Task: estimate the DFT-r2SCAN result for a Ga atom (bonded to 4 O; 3.20 Å from the defect) at an O vacancy holding one H (charge +1; as H on metal; the missing O was bonded to 3 Ga; nearest metals Ga at 1.9 Å, Ga at 2.3 Å, Ga at 2.7 Å, Ga at 2.9 Å and Ga at 2.9 Å) in amorphous indium gallium oxide with an atomic In:Ga ratio of 1:2 (remark: such values missed their lab check; a learned potential made the glass).
Answer: quadrupole coupling C_Q of ⁷¹Ga -20.1 MHz and field-gradient asymmetry η 0.42

Task: estimate the HSE06 on r2SCAN geometries result for a Ga atom (bonded to 4 O; 3.55 Å from the defect) at an O vacancy holding one H (charge -1; as H on metal; the missing O was bonded to 1 In and 2 Ga; nearest metals Ga at 1.3 Å, Ga at 1.8 Å, In at 2.4 Å, Ga at 3.1 Å and Ga at 3.6 Å) in amorphous In-Ga oxide (In:Ga = 1:5) (remark: such values missed their lab check; a learned potential made the glass; the structure isn't a minimum in HSE06; it may ionize in a larger cell; metals trap two of the electrons, and in HSE06 such forms are almost never as stable as charge +1).
Answer: quadrupole coupling C_Q of ⁷¹Ga 21.7 MHz

Task: estimate the LAK on r2SCAN geometries result for a Ga atom (bonded to 4 O at 1.82 to 1.96 Å) in amorphous gallium zinc oxide with an atomic Ga:Zn ratio of 5:1 (quenched structure 4, no defects) (remark: such values missed their lab check; a learned potential made the glass).
Answer: quadrupole coupling C_Q of ⁷¹Ga 25.8 MHz

Q: What does LAK on r2SCAN geometries give for a Ga atom (bonded to 4 O at 1.81 to 1.89 Å) (the 3rd highest in coupling of 4 such) in amorphous InGaZnO_x (In/Ga/Zn molar ratio 1/4/1) (quenched structure 3, no defects) (remark: such values missed their lab check; a learned potential made the glass)?
A: The quadrupole coupling C_Q of ⁷¹Ga is 13.6 MHz.

Q: What does r2SCAN with semicore states give for a Ga atom (bonded to 6 O at 1.89 to 2.25 Å) in amorphous Ga2O3 (defect-free, quenched sample 7) (remark: such values missed their lab check; a learned potential made the glass)?
A: The quadrupole coupling C_Q of ⁷¹Ga is -18.8 MHz.

Task: estimate the HSE06 on r2SCAN geometries result for a Ga atom (bonded to 5 O; 3.07 Å from the defect) at interstitial H (charge +1; as a hydroxyl; nearest metals Zn at 2.2 Å, Zn at 2.6 Å, Ga at 2.7 Å, Ga at 2.8 Å and In at 2.9 Å) in amorphous InGaZnO_x (In/Ga/Zn molar ratio 1/2/1) (remark: such values missed their lab check; a learned potential made the glass).
Answer: quadrupole coupling C_Q of ⁷¹Ga 18.4 MHz

Q: What does LAK on r2SCAN geometries give for a Ga atom (bonded to 4 O; 2.24 Å from the defect) at an O vacancy holding one H (charge -1; as H on metal; the missing O was bonded to 1 In, 1 Ga and 1 Zn; nearest metals Ga at 1.5 Å, Zn at 1.7 Å, In at 2.3 Å, Zn at 3.0 Å and Zn at 3.3 Å) in amorphous InGaZnO4 of low density (5.24 g/cm³) (remark: such values missed their lab check; a learned potential made the glass; it may ionize in a larger cell; metals trap two of the electrons, and in HSE06 such forms are almost never as stable as charge +1)?
A: The quadrupole coupling C_Q of ⁷¹Ga is 12.8 MHz.

Q: What does DFT-r2SCAN give for a Ga atom (neighbours O at 1.78, 1.85 and 1.86 Å; H at 1.57 Å; nearest metal Zn at 2.83 Å; 1.57 Å from the defect) at an O vacancy holding two H (charge 0; as two H on metals; the missing O was bonded to 2 Ga and 1 Zn; nearest metals Ga at 1.7 Å, Zn at 1.8 Å, Ga at 2.1 Å, Ga at 3.0 Å and Ga at 3.3 Å) in amorphous Ga-Zn oxide (Ga:Zn = 2:1) (remark: such values missed their lab check; a learned potential made the glass)?
A: The quadrupole coupling C_Q of ⁷¹Ga is 15.2 MHz and the field-gradient asymmetry η is 0.73.

Q: What does LAK on r2SCAN geometries give for a Ga atom (bonded to 4 O at 1.82 to 1.88 Å) (the 2nd highest in coupling of 3 such) in amorphous gallium zinc oxide with an atomic Ga:Zn ratio of 1:1 (quenched structure 4, no defects) (remark: such values missed their lab check; a learned potential made the glass)?
A: The quadrupole coupling C_Q of ⁷¹Ga is 11.0 MHz.

Q: What does HSE06 on r2SCAN geometries give for a Ga atom (bonded to 6 O; to 5 O without the defect; 2.46 Å from the defect) at interstitial H (charge -1; as a hydroxyl; nearest metals Zn at 2.4 Å, Ga at 2.4 Å, Ga at 2.5 Å, Ga at 2.7 Å and In at 2.9 Å) in amorphous InGaZnO_x (In/Ga/Zn molar ratio 3/2/1) (remark: such values missed their lab check; a learned potential made the glass; metals trap two of the electrons, and in HSE06 such forms are almost never as stable as charge +1; includes a lasting rearrangement of the glass)?
A: The quadrupole coupling C_Q of ⁷¹Ga is 4.2 MHz.